DFT results

* HgGd, (110)-oriented film, thickness of about 13 Å, with substitution of the outermost Gd by Mn: DFT (r2SCAN) vacuum work function 3.83 eV
* Al₄CuMn₃ [P4/mmm]: DFT (r2SCAN) D(E) averaged from about 0.4 eV below to about 0.4 eV above EF 0.427 states/eV per atom, spin polarisation near the Fermi level -22.23 %, highest spin magnetic moment among all atomic sites 2.988 μB
* MgTi2Mo [P4/mmm]: DFT (PBEsol) C13 66.94 GPa, C33 97.90 GPa, C44 24.84 GPa, polycrystalline Poisson's ratio ν (Hill average) 0.336, longitudinal wave velocity of the polycrystalline aggregate 5.290 km s⁻¹, transverse elastic wave velocity in the polycrystal 2.630 km s⁻¹
* MnCoCdSi [P4mm], (110) surface, 7.8 Å film: DFT-LDA D(E) averaged from about 0.2 eV below to about 0.2 eV above EF 0.761 states/eV per atom, spin polarisation near the Fermi level -17.91 %, highest spin magnetic moment among all atomic sites 2.846 μB
* Sb₆SeTe₈, neutral Sb vacancy defect (next to 1 Se and 5 Te) in a sheet, calculated in a cell of 30 atoms: vdW-DF3-opt2 vacuum work function 4.88 eV
* MoUC₂ [Pnma]: mTASK D(E) averaged from about 0.4 eV below to about 0.4 eV above EF 0.827 states/eV per atom
* GaAgCa₂N [P2₁/m]: OFR2 (remark: doubtful: it includes the strain energy of another functional's geometry) E_form -0.61 eV/atom
* SnRhCoSc [Pmmm]: MACE-MPA-0 (machine-learned potential) average volume per atom 15.9 Å^3/atom